tetragonal LiO3RbZn2 (space group P42/mnm), electrons | r2SCAN + spin-orbit coupling | Seebeck coefficient at 600 K and a carrier concentration of 1e+18 cm⁻³ -446 uV/K | Seebeck coefficient at 600 K and a carrier concentration of 1e+19 cm⁻³ -252 uV/K | Seebeck coefficient at 600 K and a carrier concentration of 1e+20 cm⁻³ -94 uV/K
cubic barium zirconate (space group Pm-3m), electrons | HSE06 + spin-orbit coupling | (PF/τ)_max (300 K, abs(S) ≥ 100 μV/K) 12 ×10¹⁰ W/(m K² s)
hexagonal As4KN3O6 (space group P6/mmm) | r²SCAN | mean K on-site force constant 19 N/m | mean As on-site force constant 390 N/m | mean O on-site force constant 253 N/m | mean N on-site force constant 648 N/m
orthorhombic PrSe3Yb (space group Cmcm), T = 300 K | r2SCAN+rVV10 | wavenumber below which modes carry 50% of the heat in a polycrystal with 100 nm grains 57 cm^-1 | wavenumber below which modes carry 90% of the heat in a polycrystal with 100 nm grains 130 cm^-1
cementite-type tricobalt carbide, T = 300 K | r²SCAN (remark: metallic, and in good metals electrons carry most of the heat; the lattice part leaves out scattering by electrons, so may be too high) | a-axis lattice thermal conductivity 4.6 W/(m·K) | lattice thermal conductivity along [010] 4.8 W/(m·K) | c-axis lattice thermal conductivity 3.5 W/(m·K)
monoclinic MgP4 (magnesium tetraphosphide) (space group P21/c), T = 600 K | r²SCAN | percentage ratio of third-order to harmonic forces under classical thermal sampling 22 | 100 × τ_4ph⁻¹/τ_total⁻¹ for heat-carrying modes 17 | percentage contribution of tunneling to thermal conductivity 8
Ag2HgGeTe2Se2 (space group C2), holes | HSE06 + spin-orbit coupling | (PF/τ)_max (300 K, abs(S) ≥ 100 μV/K) 4.6 ×10¹⁰ W/(m K² s) | (PF/τ)_max (600 K, abs(S) ≥ 100 μV/K) 28 ×10¹⁰ W/(m K² s)
tetragonal Ag2F4Pd (space group I4/mmm) | r²SCAN | static εr 7.2
monoclinic GeO8P2Zn (space group C2/m) | r²SCAN | highest longitudinal-optic (LO) polar mode frequency 1248 cm^-1
K2NiF4-type Ba2O4Zr, T = 300 K | r²SCAN | a-axis lattice thermal conductivity 4.0 W/(m·K) | lattice thermal conductivity along [010] 4.0 W/(m·K) | c-axis lattice thermal conductivity 3.1 W/(m·K)
tetragonal CsF5PdRb2 (space group P4/mbm) | r²SCAN | high-frequency dielectric constant 2.38 | ionic dielectric constant 6.39 | refr. index 1.54 | refractive index anisotropy (Δn) 0.018 | normal-incidence reflectivity from ε∞ 0.045 | electronic polarizability 13.7 Å³ per formula unit
triclinic Bi2CaF12 (space group P-1), electrons | r2SCAN + spin-orbit coupling | Seebeck coefficient at 600 K and a carrier concentration of 1e+18 cm⁻³ -603 uV/K | Seebeck coefficient at 600 K and a carrier concentration of 1e+19 cm⁻³ -406 uV/K | Seebeck coefficient at 600 K and a carrier concentration of 1e+20 cm⁻³ -215 uV/K | Seebeck coefficient at 600 K and a carrier concentration of 1e+21 cm⁻³ -59 uV/K
monoclinic BaCu2SnS4 (CBTS) (space group C2), holes | HSE06 + spin-orbit coupling | Seebeck coefficient at 900 K and a carrier concentration of 1e+18 cm⁻³ 781 uV/K | Seebeck coefficient at 900 K and a carrier concentration of 1e+19 cm⁻³ 583 uV/K | Seebeck coefficient at 900 K and a carrier concentration of 1e+20 cm⁻³ 384 uV/K | Seebeck coefficient at 900 K and a carrier concentration of 1e+21 cm⁻³ 189 uV/K
tetragonal Ca4In2N (space group I41/amd) | r2SCAN + spin-orbit coupling (remark: The undoped crystal's own electrons and holes change the coefficient by 10 μV/K or more up to 10²⁰ per cm³ at 300 K, up to 10²¹ at 600 K and up to 10²¹ at 900 K, and the second set's often at heavier doping and lower temperature too. Those values hang on the overlap, and on giving electrons and holes the same relaxation time. r2SCAN can close a real gap. HSE06 gives these bands no gap) | ni at 300 K 2.2e+21 cm^-3 | ni at 600 K 2.2e+21 cm^-3 | ni at 900 K 2.3e+21 cm^-3
tetragonal AgGaGeSe4 (space group I-4), T = 600 K | r2SCAN+rVV10 | percentage ratio of third-order to harmonic forces under classical thermal sampling 27 | 100 × τ_4ph⁻¹/τ_total⁻¹ for heat-carrying modes 24 | percentage contribution of tunneling to thermal conductivity 10
tetragonal In2S2Te (space group I41md) | r²SCAN | powder SHG coefficient 5.67 pm/V | max. d_SHG (all polarizations parallel) 11.8 pm/V | Miller's rule coefficient Δ 0.061 pm/V
triclinic Mo4Ni4O19 (space group P1) | r2SCAN+U | net magnetization 0.00 μB/atom
rhombohedral Ca3La4O9 (space group R3), electrons | HSE06 + spin-orbit coupling | Seebeck coefficient at 900 K and a carrier concentration of 1e+18 cm⁻³ -554 uV/K | Seebeck coefficient at 900 K and a carrier concentration of 1e+19 cm⁻³ -357 uV/K | Seebeck coefficient at 900 K and a carrier concentration of 1e+20 cm⁻³ -172 uV/K | Seebeck coefficient at 900 K and a carrier concentration of 1e+21 cm⁻³ -40 uV/K
monoclinic F4GeMg (space group C2) | r2SCAN+rVV10 and r2SCAN | Frohlich constant for electrons 6.17 | valence-band Fröhlich constant 8.18 | average LO phonon energy 50 meV
CaBiGaB2O7 (space group Cmm2) | r²SCAN | rms displacement u_rms of Ca along [100] at T = 298 K 0.083 angstrom | Ca rms displacement from equilibrium along b, ⟨u_b²⟩^(1/2), at 298 K 0.072 angstrom | rms displacement of Ca along c at 298 K 0.078 angstrom | rms displacement u_rms of Bi along [100] at T = 298 K 0.081 angstrom | Bi rms displacement from equilibrium along b, ⟨u_b²⟩^(1/2), at 298 K 0.082 angstrom | rms displacement of Bi along c at 298 K 0.084 angstrom
BeAs2 (space group C2/c), holes | r2SCAN + spin-orbit coupling (remark: The undoped crystal's own electrons and holes change the coefficient by 10 μV/K or more up to 10¹⁸ per cm³ at 600 K and up to 10¹⁹ at 900 K, and the second set's often at heavier doping and lower temperature too. Those values hang on the gap, and on giving electrons and holes the same relaxation time. r2SCAN usually makes a gap too narrow. HSE06 gives these bands a gap of 0.92 eV) | Seebeck coefficient at 600 K and a carrier concentration of 1e+18 cm⁻³ 457 uV/K | Seebeck coefficient at 600 K and a carrier concentration of 1e+19 cm⁻³ 314 uV/K | Seebeck coefficient at 600 K and a carrier concentration of 1e+20 cm⁻³ 165 uV/K | Seebeck coefficient at 600 K and a carrier concentration of 1e+21 cm⁻³ 67 uV/K
trigonal BaGaHSn (space group P3m1), T = 300 K | r²SCAN | percentage ratio of third-order to harmonic forces under classical thermal sampling 21 | 100 × τ_4ph⁻¹/τ_total⁻¹ for heat-carrying modes 10 | percentage contribution of tunneling to thermal conductivity 1
rhombohedral SrHfO3 (strontium hafnate) (space group R-3), T = 300 K | r²SCAN | percentage ratio of third-order to harmonic forces under classical thermal sampling 14 | 100 × τ_4ph⁻¹/τ_total⁻¹ for heat-carrying modes 4 | percentage contribution of tunneling to thermal conductivity 3
YAM (YAM) | r²SCAN | constant-volume specific heat capacity at 298 K 0.505 kJ/(kg K)